DFT results

The (100) face of orthorhombic Al1 As2 Ga2 Sb1 in Pmn2<sub>1</sub>, no. 31 (6.2-Å-thick slab) was studied in HSE06@PBE, where its ionization potential equals 5.29 eV. The (11-20) face of trigonal S1 Te1 Zn2 in P3m1, no. 156 (6.1-Å-thick slab) was studied in PET-MAD-S 1.6 (machine-learned potential), where its surface formation energy equals 0.30 J/m2. Within PBEsol, Mo<sub>2</sub>GaC MAX phase (+1.2% biaxial strain in the (0001) plane, indexed on the ordered cell) is found to have a DOS near E<sub>F</sub> (about ±0.4 eV) of 0.580 states/eV per atom. The (11-20) face of hexagonal N2 Sn1 Zn1 in P-6m2, no. 187 (3.7-Å-thick slab) was studied in PBE, where its surface formation energy equals 0.89 J/m2. The (010) surface of In2GaSb2Bi in Imm2 (4.6 Å film) was studied in PBEsol, where its calculated lowest direct band-gap energy E<sub>dir</sub> equals 0.553 eV. Within PET-OMat-S (machine-learned potential), B2 CoTi is found to have an average volume per atom of 13.3 Å³ per atom. Within LDA, the (010) face of monoclinic Bi3 S2 Sb1 Te4 in Cm, no. 8 (8.4-Å-thick slab) is found to have an avg. NN distance r<sub>NN</sub> of 2.707 Å, a slab thickness d between the centres of the outermost atoms of 6.760 Å and a minimum nearest-neighbour distance of 2.462 Å. Within r2SCAN+rVV10, the (110) face of orthorhombic B4 Cr1 in Immm, no. 71 (4.8-Å-thick slab) (remark: doubtful) is found to have a surface formation energy of 2.82 J/m2. Within PBE, the (001) face of orthorhombic Mg4 O5 Zn1 in Immm, no. 71 (15.1-Å-thick slab) is found to have an electron affinity (EA) of 2.86 eV. Vanadium incorporated on the molybdenum sublattice in orthorhombic Mo1 Si6 W2 in C222, no. 21 (1 out of 4) was studied in PBE (remark: doubtful: it includes the strain energy of another functional's geometry), where its ΔE<sub>sub</sub> equals -0.28 eV. The (010) face of monoclinic B1 Rb1 Se3 in P2<sub>1</sub>/c, no. 14 (6.1-Å-thick slab) was studied in PBE (remark: doubtful: it includes the strain energy of another functional's geometry), where its surface formation energy equals 0.08 J/m2. Ag<sub>Pd</sub> in rhombohedral Br6 Ca1 Pd1 in R-3, no. 148 (1 out of 4) was studied in PBEsol (remark: doubtful: it includes the strain energy of another functional's geometry), where its ΔE<sub>sub</sub> equals 1.60 eV. Within PBE, triclinic Al2 Ga1 In1 Sb4 in P1, no. 1 is found to have a calculated largest spacing between adjacent energy levels near the Fermi level of 0.212 eV and a calculated electronic gap between occupied and empty levels of 0.212 eV. Within PBE, the (11-20) face of hexagonal Li3 Sb1 in P6<sub>3</sub>/mmc, no. 194 (4.6-Å-thick slab) is found to have an ionization potential of 3.21 eV. As measured, Li3 Sb1 (α, Na3As type, P63/mmc) has an ionisation energy of 3.9 eV (photoemissive threshold). Within MEAM (force field), tetragonal Co3 Pd2 in I4/mmm, no. 139 is found to have a minimum optical phonon frequency ω<sub>min</sub> at the Γ point (imaginary modes negative) of 114.3 cm^-1. Within HSE06@PBE, the (001) surface of high-temperature clinoenstatite (MgSiO3) in C2/c (7.4 Å film) is found to have an electron affinity (EA) of 2.40 eV. Within MACE-MPA-0+D3(BJ) (machine-learned potential), neutral Sr<sub>i</sub> in rhombohedral Ba1 O6 Sr1 Ti2 in R3m, no. 160 (30-atom cell, μ<sub>i</sub> = μ<sub>i</sub>(pure element)) is found to have a formation energy E<sub>f</sub> of 4.49 eV. Within HSE06@PBE, a sheet of Ge4Se3Te in Cmc21 (2 layers) is found to have a calculated lowest direct band-gap energy E<sub>dir</sub> of 0.969 eV. Within LDA, the (11-20) surface of Zn2SSe in R3m (5.8 Å film) is found to have a surface formation energy of 0.60 J/m2. Within PET-OMat-S+D3(BJ) (machine-learned potential), the (11-20) surface of Zn4S3Se in P3m1 (7.7 Å film) is found to have a surface formation energy of 0.57 J/m2. rhombohedral C5 Hf1 Ta4 in R-3m, no. 166 was studied in PBEsol, where its lattice parameter a equals 3.162 Å and its unit cell dimension c equals 38.70 Å. V substituting for Ti in a sheet of TiSe2 (1 in 12) was studied in r²SCAN (remark: doubtful), where its work function equals 5.56 eV. A sheet of Sn3Se2S2O2 was studied in PBEsol, where its electron affinity (EA) equals 4.69 eV. Sn<sub>W</sub> in orthorhombic N2 V1 W1 in Pmm2, no. 25 (with 25% tin) was studied in PBE (remark: doubtful: the average over energy may be far from the value at the Fermi level itself, and can even change the other way), where its DOS near E<sub>F</sub> (about ±0.4 eV) equals 0.414 states/eV per atom.